Crystal, Case, Theory, Remark, Thermochemical reaction threshold ΔE(0 K) [eV]
the gas-phase dissociative ionization e⁻ + Te(SiMe3)F → TeF⁺ + SiMe3 + 2 e⁻, -, ωB97M-V//ωB97X-D3(BJ), not checked against measurements, 12.06
electron-impact cracking of CH₃CHF gas to C₂H₃F⁺ + H + 2e⁻, parent molecule: 1-fluoroethyl radical, ωB97M-V//ωB97X-D3(BJ), not checked against measurements, 11.62
appearance of O⁺ from gaseous MoOS under electron impact (co-products: MoS + 2 e⁻), -, CCSD(T)//ωB97X-D3(BJ), not checked against measurements; a large triples correction, 19.92
gas-phase dissociative electron attachment e⁻ + Al(O)Me → AlMe + O⁻, -, B2GP-PLYP-D3(BJ)//ωB97X-D3(BJ), not checked against measurements, 3.90
gas-phase dissociative electron attachment e⁻ + TeHMe → TeH + CH3⁻, -, r2SCAN-D4//ωB97X-D3(BJ), not checked against measurements, 2.16
gas-phase dissociative ionization e⁻ + SiMe3(OEt) → SiMe2(OEt) + CH3⁺ + 2 e⁻, -, PBE0-D3(BJ)//ωB97X-D3(BJ), not checked against measurements, 13.82
gas-phase dissociative ionization e⁻ + BH(OEt) → B(OEt) + H⁺ + 2 e⁻, -, B2GP-PLYP-D3(BJ)//ωB97X-D3(BJ), not checked against measurements, 15.97
dissociative electron capture by gaseous TaO₂I to give TaOI + O⁻, -, r2SCAN-D4//ωB97X-D3(BJ), not checked against measurements; a ground state's spin is unsure, 5.59
EI fragmentation pathway MoBr + e⁻ → Mo⁺ + Br + 2e⁻ (gas phase), -, ωB97M-V//ωB97X-D3(BJ), "not checked against measurements; includes a large, rough spin-orbit shift", 10.12
gas-phase dissociative ionization e⁻ + Ta(NEtMe)2 → Ta(NEtMe)⁺ (rearranged) + NEtMe + 2 e⁻, -, ωB97M-V//ωB97X-D3(BJ), not checked against measurements; a ground state's spin is unsure, 10.47
gas-phase dissociative electron attachment e⁻ + SnHEt2 → SnHEt⁻ + C2H5, -, B2GP-PLYP-D3(BJ)//ωB97X-D3(BJ), not checked against measurements, 0.55
electron-impact cracking of TeH(SiH₃) gas to Te(SiH₃)⁺ + H + 2e⁻, -, ωB97M-V//ωB97X-D3(BJ), not checked against measurements, 11.21
gas-phase ion-pair formation e⁻ + AlMe2(OH) → AlMe(OH)⁺ + CH3⁻ + e⁻, -, CCSD(T)//ωB97X-D3(BJ), not checked against measurements, 10.07
the gas-phase ion-pair formation e⁻ + ZnEt(NHMe) → Zn(NHMe)⁻ + C2H5⁺ + e⁻, -, ωB97M-V//ωB97X-D3(BJ), not checked against measurements, 9.71
gas-phase dissociative electron attachment e⁻ + HfEtCl2 → HfCl2⁻ + C2H5, -, B2GP-PLYP-D3(BJ)//ωB97X-D3(BJ), not checked against measurements, 1.56
gas-phase dissociative ionization e⁻ + SiH3(iPr-amd) → SiH2(iPr-amd) + H⁺ + 2 e⁻, "iPr-amd: N,N'-diisopropylacetamidinato", r2SCAN-D4//ωB97X-D3(BJ), not checked against measurements, 17.17